DFT results

- MnFeSn₄ [I422], (100) facet, film thickness 12.9 Å: LDA density of states within about 0.2 eV of the Fermi level 0.772 states/eV per atom, spin polarisation near the Fermi level -37.64 %, largest spin moment on one atom 2.907 μB
- LaYOs4 [F-43m]: r2SCAN+SOC density of states within about 0.4 eV of the Fermi level 0.980 states/eV per atom
- Sr₃Au₄Al₂ [C2/m]: OFR2 density of states within about 0.4 eV of the Fermi level 0.544 states/eV per atom
- Fe₂Co₃Ni₃ [P1̄], ruthenium at the iron position, site fraction 1/8: PBEsol density of states within about 0.4 eV of the Fermi level 1.237 states/eV per atom, spin polarisation near the Fermi level -39.50 %, net spin moment of the cell 43.42 μB, largest spin moment on one atom 2.292 μB
- SC16 GaAs, germanium at the arsenic position, site fraction 1/16: LDA calculated gap between filled and empty levels 0.000 eV
- BaO, (10-10) film, approx. thickness 8 Å, Ca instead of the outermost Ba: HISS+SOC calculated smallest direct gap 3.525 eV
- La₂PdAgGe₂ [P6̄m2], (112̄0) facet, film thickness 4.4 Å: r2SCAN mean distance to the nearest neighbour 2.671 Å, distance between the film's outermost nuclei 2.700 Å, shortest distance between two atoms 2.533 Å
- Mg₄Zn₃O₇ [Imm2], nitrogen at the oxygen position (site 4 of 7), doped with 14.3% nitrogen: PBEsol calculated widest gap near the Fermi level 1.446 eV, calculated gap between filled and empty levels 0.000 eV
- Ca₂RuIr₃Si₄ [P4̄m2], nickel at the ruthenium position, site fraction 1/4: r2SCAN density of states within about 0.4 eV of the Fermi level 0.442 states/eV per atom
- Zr6AuAg [Pm-3], Zn substituting for Ag, 1 in 4: BEEF-vdW density of states within about 0.4 eV of the Fermi level 1.128 states/eV per atom
- Mg3Au2Ag2 [C2/m], In substituting for Mg (next to 2 Ag, 6 Au and 6 Mg), 1 in 12: PBEsol substitution energy 0.6 eV
- Zr2Zn3 [P4/mbm], (100) surface, 6.5 Å film: HSE06 (remark: doubtful: it includes the strain energy of another functional's geometry) surface energy 1.8 J/m2
- WMoCuAl₅ [P4/mmm], hafnium at the tungsten position, site fraction 1/4: LAK density of states within about 0.4 eV of the Fermi level 0.241 states/eV per atom
- Ba2Ga3Sn [Pmm2]: OFR2 density of states within about 0.4 eV of the Fermi level 0.450 states/eV per atom
- K2PtCl6-type Rb₂ZrCl₆, neutral hydrogen interstitial, supercell size: 36 atoms: PBEsol net spin moment of the cell 1 μB, largest spin moment on one atom 0.171 μB
- RuAl₃ [P4₂/mnm]: B1WC calculated band gap 0.8 eV